First-principles data

| Formula | Case | Functional | Remark | Result |
|---|---|---|---|---|
| SiO2 on the polar planes of SiC (4H polytype) | Si atom (bonded to 4 C at 1.79 to 1.90 Å; bonded to the added C; 5.8 Å into the 4H-SiC from the interface at the Si face (0001) of 4H-SiC) at interstitial C (charge 0; spin moment 2 μB; 6.8 Å into the 4H-SiC from the interface at the Si face (0001) of 4H-SiC) in a stack | r²SCAN ΔSCF on HSE06 geometries | atoms' shifts narrowly missed their lab check; one small model of the interface; the mean of any spin-split line; the frozen core made Si's shifts 12% too large in test molecules | defect-induced shift in the Si 2p binding energy of the same atom -0.25 eV |
| monoclinic HfO2 | complex of a La atom occupying a Hf lattice site and a Si atom occupying a Hf lattice site (LaHf–SiHf), charge -1, atom: Si with 4 O at 1.63 to 1.70 Å, part of the defect | r²SCAN ΔSCF | such values missed their lab check; the frozen core may make Si's shifts 10 to 20% too large | Si 2p core-level binding energy shift relative to substitutional Si on the Hf site in charge state 0 -0.34 eV; initial-state component of the Si 2p XPS chemical shift, referenced to silicon substituting for hafnium in the 0 charge state -0.39 eV; final-state relaxation contribution to the Si 2p BE shift (reference: Si on the Hf sublattice at charge 0) 0.05 eV |
| SiO2 on Si(001) | Si atom (bonded to 1 F at 1.61 Å and 3 Si at 2.34 to 2.42 Å; bonded to the added F; 0.7 Å into the Si from the interface) at a Si dangling bond (backed by three Si, a model of the Pb1 centre) with added F (charge 0; at the interface) in a stack | HSE06 ΔSCF | atoms' shifts narrowly missed their lab check; one small model of the interface; the frozen core made Si's shifts 12% too large in test molecules | defect-induced shift in the Si 2p binding energy of the same atom 1.03 eV |
| SiO2 on Si3N4 | Si atom (bonded to 4 O at 1.58 to 1.80 Å; 2.7 Å from the defect's centre; 3.3 Å into the amorphous SiO2 from the interface) at an O vacancy (charge +2; 5.2 Å into the amorphous SiO2 from the interface) in a stack | PBEsol ΔSCF on HSE06 geometries | atoms' shifts narrowly missed their lab check; one small model of the interface; the frozen core made Si's shifts 12% too large in test molecules; not converged with the cell's size | defect-induced shift in the Si 2p binding energy of the same atom 1.60 eV; Si 2p initial-state shift referenced to the same atom without the defect 1.84 eV |